Task: estimate the DFT-HSE06 result for the (100) surface of cubic ZnIn2S4 [Fd-3m] (ending in half a plane of Zn over In2S4, from the bulk band edges).
Answer: VBM depth below vacuum 6.75 eV

Q: What does DFT-HSE06 give for a (110)-oriented surface of KSmP<sub>4</sub>O<sub>12</sub> [#15] (terminated by O over Sm, from the bulk band edges) (remark: 4f levels left out)?
A: The VBM depth below vacuum is 8.41 eV.

Task: estimate the r²SCAN+U result for the (001) surface of BiMnGaO5 [Pbam] (ending in half a plane of Bi2O2 over MnO2, from the bulk band edges).
Answer: VBM depth below vacuum 4.90 eV

Task: estimate the DFT-r2SCAN result for the (100) surface of Li2EuGeS4 [I-42m] (ending in 2 S over Li2EuGe, from the bulk band edges).
Answer: VBM depth below vacuum 4.69 eV

Q: What does DFT-HSE06 give for a (010)-oriented surface of NaBr·2H<sub>2</sub>O [#14] (terminated by H (out of HO) over O (out of HO) and H, from the bulk band edges)?
A: The VBM depth below vacuum is 6.76 eV.

Q: What does r²SCAN+rVV10 give for the (110) surface of stannite Cu2CdSiTe4 [I-42m] (ending in half a plane of Cu over Te, from the bulk band edges)?
A: The VBM depth below vacuum is 5.03 eV.

Q: What does DFT-HSE06 give for a (10-14)-oriented surface of RbYS<sub>2</sub> [#166] (terminated by S over RbY, from the bulk band edges)?
A: The VBM depth below vacuum is 5.26 eV.

Q: What does DFT-HSE06 give for a (10-11)-oriented surface of NZP-type CdZr<sub>4</sub>(PO<sub>4</sub>)<sub>6</sub> (terminated by O over O, P, O, O and Zr, from the bulk band edges)?
A: The VBM depth below vacuum is 9.86 eV.

Task: estimate the DFT-r2SCAN result for a (001)-oriented surface of orthorhombic Sr<sub>2</sub>Ge (terminated by Sr over Ge, from the bulk band edges).
Answer: VBM depth below vacuum 2.44 eV

Task: estimate the DFT-r2SCAN result for a (010)-oriented surface of Ba<sub>3</sub>AlO<sub>4</sub>F [#62] (terminated by Ba over O, from the bulk band edges).
Answer: VBM depth below vacuum 3.41 eV

Q: What does DFT-r2SCAN give for a (10-11)-oriented surface of Ba<sub>3</sub>ZnO<sub>4</sub> [#167] (terminated by half a plane of BaZnO over Ba, from the bulk band edges)?
A: The VBM depth below vacuum is 3.40 eV.

Q: What does DFT-HSE06 give for a (001)-oriented surface of BS<sub>2</sub> [#14] (terminated by BS<sub>2</sub> over BS<sub>2</sub>, from the bulk band edges)?
A: The VBM depth below vacuum is 6.49 eV.

Q: What does DFT-HSE06 give for the (110) surface of PbSe2 [Pa-3] (ending in PbSe2 (out of Pb2Se2) over Se, from the bulk band edges)?
A: The VBM depth below vacuum is 4.34 eV.

Task: estimate the DFT-HSE06 result for a (110)-oriented surface of scheelite-type BaWO<sub>4</sub> [#88] (terminated by O over O, from the bulk band edges).
Answer: VBM depth below vacuum 8.29 eV

Task: estimate the DFT-HSE06 result for the (100) surface of LaIrO3 [Pnma] (ending in 2 O over La, from the bulk band edges).
Answer: VBM depth below vacuum 4.35 eV

Task: estimate the DFT-r2SCAN result for a (100)-oriented surface of GaCrNbO<sub>6</sub> [#102] (terminated by 3 O over GaCrNb, from the bulk band edges).
Answer: VBM depth below vacuum 6.93 eV

Task: estimate the DFT-r2SCAN result for a (010)-oriented surface of Ca<sub>5</sub>Ga<sub>6</sub>O<sub>14</sub> [#36] (terminated by 2 O (out of CaO<sub>2</sub>) over O, half a plane of Ga, Ca (out of CaO<sub>2</sub>) and 2 O, from the bulk band edges).
Answer: VBM depth below vacuum 6.57 eV

Task: estimate the DFT-r2SCAN result for a (103)-oriented surface of CuGaAl<sub>4</sub>Se<sub>8</sub> [#111] (terminated by 2 Se over 2 Al, from the bulk band edges).
Answer: VBM depth below vacuum 5.59 eV

Task: estimate the r²SCAN+rVV10 result for the (010) surface of Ba2SrAs4 [Fdd2] (ending in BaAs over SrAs2, from the bulk band edges).
Answer: VBM depth below vacuum 3.42 eV

Q: What does r²SCAN+U+rVV10 give for α-MnC2O4·2H2O(20-1) surface (top layer 2 H, then O and MnC2O4, from the bulk band edges)?
A: The VBM depth below vacuum is 4.60 eV.

Q: What does DFT-HSE06 give for a (100)-oriented surface of Cu<sub>2</sub>NiO<sub>3</sub> [#59] (terminated by Cu<sub>2</sub>NiO<sub>3</sub> over Cu<sub>2</sub>NiO<sub>3</sub>, from the bulk band edges)?
A: The VBM depth below vacuum is 5.64 eV.

Task: estimate the DFT-HSE06 result for the (100) surface of Ba2BiScO6 [Fm-3m] (ending in Ba2O2 over BiScO4, from the bulk band edges).
Answer: VBM depth below vacuum 4.93 eV

Q: What does DFT-HSE06 give for a (331)-oriented surface of TaRhSn [#216] (terminated by Sn over Rh, from the bulk band edges)?
A: The VBM depth below vacuum is 4.94 eV.

Q: What does DFT-HSE06 give for a (10-1)-oriented surface of YZr<sub>4</sub>O<sub>9</sub> [#1] (terminated by 2 O over 2 O and Zr, from the bulk band edges)?
A: The VBM depth below vacuum is 3.62 eV.